{"formula": "Nb3SBr6Cl", "sg": "P3m1", "xc": "HSE06", "computed band gap [eV]": 1.61}
{"formula": "ZrCuSiAs-type LaMnAsO", "sg": "P4/nmm, No. 129", "observed": "band gap = 1.1 eV (ZrCuSiAs type, approximate value)", "xc": "HSE06", "computed band gap [eV]": 1.74}
{"formula": "AgBiIn₄S₈ (silver bismuth indium sulfide)", "sg": "R3m, No. 160", "xc": "HSE06", "computed band gap [eV]": 0.69}
{"formula": "NaSn(BF₄)F₂", "sg": "P1, No. 1", "xc": "HSE06", "computed band gap [eV]": 5.64}